Calculated properties

When the displacement of one H₂O from [Sn(H₂O)₅]²⁺(aq) by H₃SiO₄⁻(aq) to form [Sn(H₃SiO₄)(H₂O)₄]⁺(aq) (ligand, in any protonation state: silicate) is calculated with LC-ωPBE-D3(BJ)/SMD//B3LYP-D4 with no outer waters (remark: the same calculation in ωB97M-V/SMD missed its lab check; the method's mean absolute error on like measurements is 8.8 log units), the log10 of the binding constant at 25 °C is 16.6.
When the reaction Al(C2H5)Br2* → AlBr2* + C2H5* on Al-terminated Al3Ti(110) is calculated with RPBE//rev-vdW-DF2, the activation barrier from the adsorbed reactant is 0.43 eV and the energy of the transition state relative to the gas-phase reactant is -0.49 eV.
We ran HSE06+D3(BJ) on V_O near the interface of amorphous HfO₂ deposited on monolayer WSe₂ (distance to interface 2 = 1.5 Å, in a-HfO₂, Hf coordination number 3) (remark: one site in one model; this method missed its lab check) and found that its isotropic Hf-177 hyperfine coupling of the atom with the most spin (charge state +1) is 107.3 MHz.
We ran optB88-vdW//rev-vdW-DF2 on the carbon-depositing step CCHCHCCHC* → CHCCHCHC* + C* on the (111) face of rhodium (remark: not checked against measurements) and found that its reaction energy (each species adsorbed separately) is 0.16 eV.
We ran r²SCAN on a Zn atom (bonded to 4 O; to 5 O without the defect; 3.18 Å from the defect) at an O vacancy holding two H (charge 0; as two H on metals; the missing O was bonded to 2 Ga and 1 Zn; nearest metals Zn at 1.9 Å, Ga at 1.9 Å, Ga at 2.1 Å, Ga at 3.0 Å and Ga at 3.1 Å) in amorphous In-Ga-Zn oxide (In:Ga:Zn = 1:1:4) (remark: not checked against measurements; a learned potential made the glass; includes a lasting rearrangement of the glass; with the core hole its sign may differ) and found that its initial-state Zn 1s binding-energy shift (relative to its element's mean in the defect-free film) is -0.01 eV and its initial-state Zn 1s binding-energy shift (relative to the same atom without the defect) is 0.44 eV.
We ran r²SCAN+rVV10 on Me3Al on the unpassivated RuO₂(110) surface (0.85 intact molecules per nm²) (remark: the slab's magnetism is unchecked; the slab's magnetism is probably much exaggerated; at best metastable, as a reacted form is lower in r2SCAN+rVV10) and found that its deformation energy of the surface is 0.53 eV, its deformation energy of the adsorbate is 2.06 eV, its interaction energy of the deformed adsorbate and surface is -5.22 eV and its nonlocal dispersion term of the adsorption energy is -0.58 eV.
We ran PBEsol on r²SCAN geometries on W on Nb's site at the top of the slip by 1/2[1-11] on (110) in Nb (Im-3m) (remark: not checked against measurements) and found that its segregation energy (on the site nearest the fault plane, negative if bound) is 0.221 eV and its segregation energy (on the lowest site near the fault, negative if bound) is -0.011 eV.
We ran HSE06-D3(BJ)//r²SCAN+rVV10 on the reaction O-H* + SiMe3(NMe2) → O-SiMe3* + HNMe2 (first ligand exchange) on hydroxylated monoclinic ZrO2(-111), with 2.3 terminal OH, 2.3 bridging OH and 2.3 H2O per nm² (cell area 1.33 nm²) and found that its computed gap of the thin slab with its surface states (before the step) is 5.58 eV, its highest occupied level of the slab (before the step, relative to vacuum) is -7.37 eV, its lowest unoccupied level of the slab (before the step, relative to vacuum) is -1.79 eV, its computed gap of the thin slab with its surface states (after the step, with any gaseous product gone) is 5.58 eV, its highest occupied level of the slab (after the step, with any gaseous product gone, relative to vacuum) is -7.10 eV and its lowest unoccupied level of the slab (after the step, with any gaseous product gone, relative to vacuum) is -1.53 eV.
We ran RPBE on the jump of one host Y atom into a neighboring Y vacancy in YSi (Cmcm) (3.84 Å jump with fractional vector 0, 0, -1) (remark: not checked against measurements) and found that its energy barrier is 3.00 eV.
We ran r²SCAN on diffusion of interstitial C in molybdenum (Mo) (Im3̄m) (path: the lowest for long-range travel) (remark: the same calculation in PBEsol missed its lab check) and found that its migration volume (positive if pressure raises the barrier) is 1.0 Å³, its slope of the migration barrier with tensile biaxial strain in the (110) plane (minimum over orientations) is -64 meV/%, its slope of the migration barrier with tensile biaxial strain in the (110) plane (maximum over orientations) is 69 meV/%, its slope of the migration barrier with tensile strain under uniaxial stress along [100] (minimum over orientations) is -67 meV/% and its slope of the migration barrier with tensile strain under uniaxial stress along [100] (maximum over orientations) is 108 meV/%.
When the removal of one surface atom as SiF(g) on Cl-terminated Si(100)-(2×1), one Cl per dimer atom, after substituting F for 1.7 Cl per nm² (1.18 nm² supercell) is calculated with r²SCAN+rVV10 (remark: not checked against measurements; an upper bound), the removal energy (at the easiest site found, with any ligands taken from the surface) is 6.18 eV.
When the recoil ejection of O from the surface of bare anatase TiO2(101) (kick along the outward normal to the O atom, which has 3 O-Ti bonds to the surface and lies 0.64 Å below the highest atom, 1.16 nm² cell at 0 K, one trajectory after a recoil of 10.32 eV) is calculated with r²SCAN molecular dynamics, the magnetic moment within the O's atomic spheres (at 4.89 fs) is 0.00 μB, the magnetic moment within the O's atomic spheres (at 10.25 fs) is 0.00 μB, the magnetic moment within the O's atomic spheres (at 15.62 fs) is 0.00 μB, the magnetic moment within the O's atomic spheres (at 23.82 fs) is 1.03 μB, the magnetic moment within the O's atomic spheres (at 33.96 fs) is 1.19 μB and the magnetic moment within the O's atomic spheres (at 44.33 fs) is 1.29 μB.
We ran HSE06 ΔSCF on r²SCAN geometries on an As–Ga defect pair (As_N–Gaᵢ) in wurtzite gallium nitride (P6₃mc) (charge +1, atom: As with 5 Ga at 2.30 to 2.43 Å, part of the defect) (remark: such values missed their lab check) and found that its core-level As 3d binding-energy shift (relative to As on Ga's site at charge +2) is -4.22 eV.
We ran PBEsol ΔSCF on r²SCAN+rVV10 geometries on an O atom (bonded to S) of intact adsorbed SO2 on clean Ir(111) surface (θ = 0.98 nm⁻²) and found that its core-level O 1s binding energy (from the Fermi level, calibrated to one measured line) is 530.15 eV.
When H₂O₂ on free-standing monolayer MoS₂ with 1/16 of the top-layer S atoms removed (0.72 intact molecules per nm²) is calculated with HSE06-D3//r²SCAN+rVV10 (remark: not checked against measurements; at best metastable, as a reacted form is lower in r2SCAN+rVV10), the adsorption energy (negative if bound) is -0.27 eV.
We ran r²SCAN+rVV10 on the reaction Hf(NH2)4* → Hf vacancy + Hf(NH2)4(g) at a top Hf atom (originally bonded to already come out onto the surface, 6.3 Å from its site, and has 6 F) on surface-fluorinated monoclinic HfO₂(1̄11) (F coverage: 18.3 atoms/nm²) (for a reconstructed variant of the surface, lateral cell area 1.31 nm²) (remark: not checked against measurements; the surface has many rebuilt forms, and lower ones may exist; the surface is metastable, as it has a lower form) and found that its desorption energy of the etch product is 4.51 eV.
We ran r²SCAN on Sb-doped SiGe (F-43m, 8.7×10²⁰ cm⁻³, 3.7% of Ge sites substituted) (chemically ordered alloy, periodic neutral impurities, r2SCAN lattice of the undoped host, spin-orbit coupling neglected) (remark: not checked against measurements) and found that its Fermi level above the conduction band edge (undoped host with as many electrons in rigid bands) is 0.260 eV and its density of states at the Fermi level (undoped host with as many electrons in rigid bands) is 5.3e+21 per eV per cm³.
When the reaction O-H* + Ru(EtCp)(dmpd) → O-Ru(EtCp)* + Hdmpd (Ru(EtCp)(dmpd) = (2,4-dimethylpentadienyl)(ethylcyclopentadienyl)ruthenium) on model native oxide of Cu: Cu₂O(100), bridging OH coverage 5.6 per nm² (1.43 nm² supercell, gas pressure 10 Pa) is calculated with transition-state theory on r²SCAN+rVV10 (remark: not checked against measurements), the Arrhenius activation energy of desorption of the gaseous product (250 °C) is 0.87 eV, the log10 of the prefactor of desorption of the gaseous product in s⁻¹ (250 °C) is 19.7 and the log10 of the rate constant of desorption of the gaseous product in s⁻¹ (250 °C) is 11.4.
We ran r²SCAN+rVV10 on a C atom (in C8H20N2Si; bonded to 2 H, N and C; one of 4 alike) of reacted SiH2(NEt2)2 (split into C8H20N2Si (on Ru) and 2 × H (on Ru)) on clean Ru(0001) surface (θ = 0.63 nm⁻²) (remark: other products may be lower) and found that its shortest bond length C-H is 1.10 Å, its longest bond length C-H is 1.12 Å, its bond length C-N is 1.46 Å, its bond length C-C is 1.52 Å and its height above the adsorbate-free surface's top heavy atom is 3.2 Å.
We ran r²SCAN + harmonic transition-state theory on diffusion of interstitial O in aluminum (Al) (Fm3̄m) (remark: this method missed its lab check on diffusivities) and found that its log10 of the diffusivity in m²/s (100 °C) is -23.0, its log10 of the diffusivity in m²/s (400 °C) is -15.4, its log10 of the diffusivity in m²/s (800 °C) is -11.9, its activation energy of diffusion (Arrhenius slope at 400 °C) is 1.27 eV and its log10 of the diffusion prefactor D0 in m²/s (400 °C) is -5.9.
We ran r²SCAN on an As-on-Si substitution (AsSi) in β-silicon nitride (P6₃/m) (charge state -1) (remark: such values missed their lab check) and found that its initial-state N 1s binding-energy shift from the perfect crystal (mean over 3 atoms 1.7 Å from the defect's centre) is -0.38 eV, its initial-state N 1s binding-energy shift from the perfect crystal (one atom 2.6 Å from the defect's centre) is -2.91 eV, its initial-state Si 2p binding-energy shift from the perfect crystal (mean over 4 atoms 2.9 Å from the defect's centre, the lower in value of 2 sorts there) is -0.46 eV, its initial-state Si 2p binding-energy shift from the perfect crystal (mean over 2 atoms 2.9 Å from the defect's centre, the higher in value of 2 sorts there) is -0.40 eV, its initial-state N 1s binding-energy shift from the perfect crystal (one atom 2.9 Å from the defect's centre) is -0.19 eV and its initial-state Si 2p binding-energy shift from the perfect crystal (one atom 3.6 Å from the defect's centre) is -1.49 eV.
When wurtzite AlN with Si on 8.33% of the cation sites and C on 8.33% of the anion sites (single-domain, fully relaxed Al₄₄Si₄C₄N₄₄ supercell, one special quasi-random structure) is calculated with r²SCAN+rVV10, the clamped-ion piezoelectric constant e33 is -0.45 C/m², the internal-strain part of the piezoelectric constant e33 is 1.99 C/m² and the clamped-ion elastic constant C33 is 478 GPa.
We ran HSE06 on a S–vacancy defect pair (SO–VO) in alpha-quartz silica (P3₂21) (μ_tot(q = +1) = 1 μB, μ_tot(q = 0) = 0 μB, q = +1 in a metastable atomic configuration) (remark: one charge is never the lowest (negative U); such values missed their lab check) and found that its emission width at 0 K (electron capture at charge +1) is 0.64 eV.
When a Li-on-Si substitution (LiSi) in sinoite (disilicon dinitride oxide) is calculated with r²SCAN with HSE06 band edges, the highest stable charge is 3 e and the lowest stable charge is -3 e.